amorphous SiO2 with 4.1 F per nm², etch step (*O)3SiF + CF2(g) → (*O)2SiF-CF2-*O (CF2 inserting into the Si-O back bond), at a site with one Si that starts bonded to F at 1.56, O at 1.61, O at 1.62 and O at 1.64 Å, whose 1.62 Å bond breaks, 1.45 nm² cell | transition-state theory on rev-vdW-DF2//r²SCAN+rVV10 (remark: r2SCAN+rVV10 missed its lab check on barriers; one patch of a glass that a learned potential made; one site of one small amorphous model; the surface is metastable, as it has a lower form) | log₁₀[r(1 Torr, 25 °C)/s⁻¹] for reaction from the gas phase (r per free site): -5.0 | log₁₀[r(1 Torr, 250 °C)/s⁻¹] for reaction from the gas phase (r per free site): -2.5 | log₁₀[r(1 Torr, 600 °C)/s⁻¹] for reaction from the gas phase (r per free site): -1.0 | log₁₀ of the surface reaction rate constant k (s⁻¹) from the adsorbed state at 25 °C: 1.5 | log₁₀ of the surface reaction rate constant k (s⁻¹) from the adsorbed state at 250 °C: 5.5 | log₁₀ of the surface reaction rate constant k (s⁻¹) from the adsorbed state at 600 °C: 7.7